Compound	Space group	System	Method	Result
trigonal intermetallic Nb3Co8Pt	No. 156	-	PET-OMat-S (machine-learned potential)	energy of formation -0.20 eV/atom
cubic CsMnC3N3	No. 225	-1.5% axial strain in the [111] direction	PBEsol	volume 15.4 Å³/atom
orthorhombic strontium lanthanum zinc silicide (SrLaZn2Si2)	No. 51	-	r2SCAN	lattice constant a 8.936 Å; lattice constant b 4.230 Å; lattice constant c 7.322 Å; density 4.962 g/cm³; mean distance to the nearest neighbour 2.718 Å
monoclinic Pb3Cd3SeTe5	No. 8	-	PBEsol	volume 30.0 Å³/atom